Crystal	Symmetry	Case	Functional	Remark	Result
Sr2ScSbO6	-	thin (010)-oriented layer, approximately 11 Å thick, with Se on the outermost O sites	HSE06 hybrid DFT	-	CBM depth below vacuum 4.95 eV
Hf5Fe2Au	I4/mcm	neutral Au vacancy, 32-atom supercell	LAK	-	DOS near EF (about ±0.4 eV) 0.778 states/eV per atom
TaNb4Si3	C2/c	Ga substituting for Si (next to 8 Nb and 2 Si), 1 in 12	HSE06 hybrid DFT	-	ΔE_sub 0.91 eV
VSnS3Se	Ima2	Cl substitutional on Se, 25% Cl doping	r2SCAN+rVV10	-	DOS near EF (about ±0.4 eV) 0.365 states/eV per atom; DOS spin polarization near EF 77.15 %; net spin magnetic moment per cell 5.002 μ_B; maximum site-projected spin moment 1.492 μ_B
Pd2Al(1 0 0) slab	Pnma	d_slab = 8.1 Å	r2SCAN meta-GGA	-	DOS near EF (about ±0.2 eV) 0.413 states/eV per atom
TiNbN2	P2/m	neutral Nb vacancy (site 1 of 2), relative to the pure elements, supercell of 24 atoms	OFR2	doubtful: it includes the strain energy of another functional's geometry	E_form 1.35 eV
VAlO3	P21/m	(001) surface, 14.0 Å film	r2SCAN+D3(BJ)-ATM	not the ground state	ionization energy 5.84 eV
ordered PbS0.2Te0.8	Immm	-	GFN1-xTB (tight binding)	-	volume 28.6 Å³/atom